YInSe2 [R-3m]
functional: r2SCAN meta-GGA
bulk modulus B: 41 GPa

La2KPTe2 [P-3m1, no. 164]
functional: the study of doping limits (r2SCAN+rVV10, against HSE06's band edges)
p-type Fermi-level pinning energy above the valence-band maximum: 0.52 eV
n-type doping limit below the CBM: -0.81 eV

ordered CsSbTe0.25SeS0.75 [P-1, no. 2]
functional: r2SCAN+rVV10
theoretical density: 4.63 g/cc
E_hull (compound itself excluded from the hull): 9 meV atom⁻¹
E_coh: 3.13 eV/atom

B3S4Br [P3121]
functional: r2SCAN meta-GGA
ΔEf: -0.52 eV/atom

ordered Sn0.5Ge0.5F3 [P312, no. 149]
functional: r2SCAN+rVV10
theoretical density: 4.40 g/cc
E_hull (compound itself excluded from the hull): 148 meV atom⁻¹
E_coh: 4.09 eV/atom

BSCl [P3m1, no. 156]
functional: HSE06 hybrid DFT
computed minimum direct energy gap: 4.60 eV

ZnAgTe2(211) surface [I-42d, no. 122]
functional: r2SCAN meta-GGA
E_surf: 0.24 J m⁻²

SnCl4(11-1) surface [P21/c, no. 14]
functional: r2SCAN+rVV10
E_surf: 0.10 J m⁻²

GeH6C2P2O6 [P63]
functional: r2SCAN+rVV10
bulk modulus B: 19 GPa

SnMgTe2 [P-3m1, no. 164]
functional: r2SCAN+rVV10
V/N: 29.4 A^3/atom

ThAl2 [I41/amd], (105) surface
functional: r2SCAN meta-GGA
work function Φ: 4.06 eV

Ga2PtK [P-3m1, no. 164]
functional: HSE06 hybrid DFT
computed bandgap: 0.00 eV

Zn2BiLi3O6(131) surface [C2/m, no. 12]
functional: r2SCAN meta-GGA
E_surf: 0.79 J m⁻²

FeAsO4 [Pnma, no. 62]
functional: r2SCAN+U
shear modulus μ: 44 GPa
Young's modulus (Y): 107 GPa

Ga7AlO12 [R-3]
functional: r2SCAN+rVV10
ΔEf: -2.29 eV/atom

Cd7Te6S [R3m]
functional: DD-r2SCANH with spin-orbit coupling
computed bandgap: 1.16 eV